DFT results

Calculations on a (001) slab of LaPd4Sn6 (I-42m) (d_slab = 15.0 Å) with BEEF-vdW yield an electronic DOS in a window of about ±0.2 eV centered on the Fermi energy of 0.487 states/eV per atom.

With HISS+SOC, we obtain for a (010) slab of VWMo2Si8 (Cmm2) (d_slab = 7.8 Å) an electronic DOS in a window of about ±0.2 eV centered on the Fermi energy of 0.308 states/eV per atom.

Calculations on a (110) slab of Ba2Sr8Mg (C2/m) (d_slab = 18.2 Å) with N12 yield an electronic DOS in a window of about ±0.2 eV centered on the Fermi energy of 1.425 states/eV per atom.

With DFT-PBEsol, we obtain for a (100) slab of Ca2Cu2Ga (ca. 8 Å thick, outermost calcium exchanged for barium) an electronic DOS in a window of about ±0.2 eV centered on the Fermi energy of 0.685 states/eV per atom.

With DFT-r2SCAN, we obtain for a (10-11) slab of Mo2Al (P-3m1) (d_slab = 8.8 Å) an electronic DOS in a window of about ±0.2 eV centered on the Fermi energy of 0.631 states/eV per atom.

Calculations on a (10-10) slab of Mg5Cu (P-62m) (d_slab = 4.6 Å) with DFT-r2SCAN (remark: doubtful) yield an electronic DOS in a window of about ±0.2 eV centered on the Fermi energy of 0.473 states/eV per atom.

With DFT-PBEsol, we obtain for a (100) slab of GdAu2Si2 (I4/mmm) (d_slab = 8.5 Å) an electronic DOS in a window of about ±0.2 eV centered on the Fermi energy of 0.701 states/eV per atom, a near-E_F spin polarization of -17.53 % and a maximum local spin moment of 6.986 Bohr magnetons.

With SOGGA, we obtain for a (001) slab of Mg5TiIr6 (thickness ≈ 13 Å, indexed as {110} in the underlying cubic cell) an electronic DOS in a window of about ±0.2 eV centered on the Fermi energy of 0.564 states/eV per atom.

Calculations on the (10-10) surface of Y3Rh2NiIn3 (P-62m) (6.4 Å film) with HISS yield an electronic DOS in a window of about ±0.2 eV centered on the Fermi energy of 0.461 states/eV per atom.

Calculations on a (100) slab of ScNbSi (P4/nmm) (d_slab = 5.8 Å) with MVS (remark: doubtful) yield an electronic DOS in a window of about ±0.2 eV centered on the Fermi energy of 1.074 states/eV per atom.

With r2SCAN+D3(BJ), we obtain for HfSeTe (Cm) an electronic DOS in a window of about ±0.2 eV centered on the Fermi energy of 0.100 states/eV per atom.

Calculations on a (100) slab of Cs2TcBr4I2 (I4/mmm) (d_slab = 7.8 Å) with HISS yield an electronic DOS in a window of about ±0.2 eV centered on the Fermi energy of 0.538 states/eV per atom.

With HSEsol, we obtain for a (100) slab of Co3Pt (I4/mmm) (d_slab = 7.2 Å) (remark: doubtful: the cells may be in different spin or electronic states, so their differences needn't come from the stated change) an electronic DOS in a window of about ±0.2 eV centered on the Fermi energy of 0.236 states/eV per atom, a near-E_F spin polarization of -29.93 % and a maximum local spin moment of 2.271 Bohr magnetons.

With DFT-r2SCAN, we obtain for the (001) surface of Hf2Co3Si4 (P21/c) (9.6 Å film) an electronic DOS in a window of about ±0.2 eV centered on the Fermi energy of 0.597 states/eV per atom.

Calculations on the (110) surface of HfZr2NbN4 (P4/mmm) (4.5 Å film) with HSE03 yield an electronic DOS in a window of about ±0.2 eV centered on the Fermi energy of 0.448 states/eV per atom.

With r2SCAN+SOC, we obtain for a (100) slab of TiRh2Si (I4/mmm) (d_slab = 3.9 Å) an electronic DOS in a window of about ±0.2 eV centered on the Fermi energy of 0.850 states/eV per atom.

Calculations on BaAu3Si (R3m) with DFT-r2SCAN yield an electronic DOS in a window of about ±0.2 eV centered on the Fermi energy of 0.296 states/eV per atom.

Calculations on a (010) slab of FePd2Ni6 (C2/m) (d_slab = 7.1 Å) with HSE03 yield an electronic DOS in a window of about ±0.2 eV centered on the Fermi energy of 0.289 states/eV per atom, a near-E_F spin polarization of -24.28 % and a maximum local spin moment of 3.593 Bohr magnetons.

Calculations on a (010) slab of LaAu3Ge (Cm) (d_slab = 9.7 Å) with DFT-r2SCAN yield an electronic DOS in a window of about ±0.2 eV centered on the Fermi energy of 0.365 states/eV per atom.

With DFT-r2SCAN, we obtain for a (100) slab of Pt2ZnGa2 (P4/mbm) (d_slab = 6.9 Å) an electronic DOS in a window of about ±0.2 eV centered on the Fermi energy of 0.283 states/eV per atom.

Calculations on WAg (Cmme) with r2SCAN+D3(BJ)-ATM yield an electronic DOS in a window of about ±0.2 eV centered on the Fermi energy of 0.458 states/eV per atom and a mean carrier speed at the Fermi energy of 5.929 10⁵ m/s.

With rMS-RPBEl, we obtain for the (010) surface of Sc6PtCu5 (Cmmm) (6.8 Å film) an electronic DOS in a window of about ±0.2 eV centered on the Fermi energy of 0.877 states/eV per atom.

Calculations on a (001) slab of FeCu8 (I4/mmm) (d_slab = 7.1 Å) with vdW-DF2 (remark: not the ground state) yield an electronic DOS in a window of about ±0.2 eV centered on the Fermi energy of 0.605 states/eV per atom, a near-E_F spin polarization of -40.11 % and a maximum local spin moment of 2.877 Bohr magnetons.

Calculations on a (10-10) slab of Sr6RhGa2 (P-62m) (d_slab = 15.3 Å) with DFT-HSE06 yield an electronic DOS in a window of about ±0.2 eV centered on the Fermi energy of 0.652 states/eV per atom.

With DFT-PBEsol, we obtain for a (10-11) slab of PtCu6 (R-3) (d_slab = 12.9 Å) an electronic DOS in a window of about ±0.2 eV centered on the Fermi energy of 0.357 states/eV per atom.

Calculations on a (110) slab of L21 TiPd2Al (d_slab = 19.7 Å) with DFT-r2SCAN yield an electronic DOS in a window of about ±0.2 eV centered on the Fermi energy of 0.696 states/eV per atom.

With DFT-r2SCAN, we obtain for Ti2V2Mn (I4/mmm) an electronic DOS in a window of about ±0.2 eV centered on the Fermi energy of 1.044 states/eV per atom.

Calculations on a (110) slab of LuZn2 (Imma) (d_slab = 3.7 Å) with DFT-HSE06 (remark: doubtful) yield an electronic DOS in a window of about ±0.2 eV centered on the Fermi energy of 0.710 states/eV per atom.

Calculations on a (110) slab of PdCrO4 (I41md) (d_slab = 8.9 Å) with DFT-PBEsol yield an electronic DOS in a window of about ±0.2 eV centered on the Fermi energy of 0.326 states/eV per atom, a near-E_F spin polarization of 37.85 % and a maximum local spin moment of 1.473 Bohr magnetons.

Calculations on a (001) slab of BaCuSn2 (Cmcm) (d_slab = 6.9 Å) with MS-PBEl yield an electronic DOS in a window of about ±0.2 eV centered on the Fermi energy of 0.762 states/eV per atom.

Calculations on a (010) slab of CrRu2 (Pnma) (d_slab = 8.0 Å) with DFT-PBEsol yield an electronic DOS in a window of about ±0.2 eV centered on the Fermi energy of 1.063 states/eV per atom.

With DFT-HSE06, we obtain for a (001) slab of Al4Si (I4/m) (d_slab = 14.1 Å) an electronic DOS in a window of about ±0.2 eV centered on the Fermi energy of 0.337 states/eV per atom.